Simulation summary

Task: estimate the SevenNet-l3i5 (machine-learned potential) result for monoclinic Mg₂Cr₂Fe₄B₇C (space group #12) (long dopant–dopant distance).
Answer: energy of the pair relative to the two isolated defects -0.198 eV

Task: estimate the MACE-MPA-0 (machine-learned potential) result for monoclinic Co₂Ni₃Pd₃ (space group #10).
Answer: compression modulus 181 GPa

Task: estimate the LDA result for substitutional Sb on the Ge site (Sb_Ge) (site 1 of 4) in monoclinic Sn₃Ge₄Se₂Te₅ (space group #8) (x_Sb = 6.25%).
Answer: computed E_gap (HOMO-LUMO) 0.000 eV

Q: What does LDA give for substitutional Ge on the Ga site (Ge_Ga) (next to 1 Au and 2 Ga) in monoclinic Sc₃Au₂Ga₄ (space group #12) (1-in-16 replacement) (remark: doubtful: it includes the strain energy of another functional's geometry)?
A: The substitutional energy is 0.1 eV.

Q: What does HSE06 give for orthorhombic Zr₂Ru₃NiGe₃ (space group #38)?
A: The volume per atom is 15 A^3/atom.

Task: estimate the r2SCAN result for substitutional Y on the Nb site (Y_Nb) in fergusonite lanthanum orthoniobate (1-in-4 replacement) (remark: doubtful).
Answer: largest single-site spin moment (m_max) 0.661 μ_B

Q: What does AK13 give for MgCoO3 (space group R-3)?
A: The largest single-site spin moment (m_max) is 0.730 μ_B.

Q: What does r2SCAN+SOC give for substitutional Sn on the Al site (Sn_Al) in hexagonal Nb₄AlC₃ (space group #194) (x_Sn = 12.5%)?
A: The mean density of states in a window of roughly ±0.4 eV centred on E_F is 0.319 states/eV per atom.

Q: What does LDA give for the (110) surface of chalcopyrite GaAlAs2 (space group I-42d) (10.0 Å film)?
A: The conduction band minimum below the vacuum level is 4.4 eV.

Q: What does r2SCAN give for monoclinic TaPdNiTe₃ (space group #11) (remark: doubtful: it includes the strain energy of another functional's geometry)?
A: The formation enthalpy is -0.4 eV per atom.

Task: estimate the HSE03 result for rhombohedral CrSb₃S₈ (space group #166).
Answer: computed E_gap 0.0 eV

Task: estimate the MS-B86bl result for substitutional Ge on the As site (Ge_As) (site 1 of 3) in monoclinic In₂Ga₄As₅Sb (space group #5) (1-in-10 replacement).
Answer: computed E_gap (HOMO-LUMO) 0.000 eV